Computed values

[rev-vdW-DF2] Si(110) covered with hydrogen except at the reacting site, band of the Si-H stretch of SiH2 bonded to Cl and Ge (2 modes per cell) at the reacting site before the step SiH2Cl* → SiH* + HCl(g) (at two bonded surface atoms (Ge-SiH2Cl and Ge-H)), 1.3 nm² surface cell (remark: not checked against measurements): infrared intensity I⊥ (per cell, field perpendicular to the surface plane) = 4.7 km/mol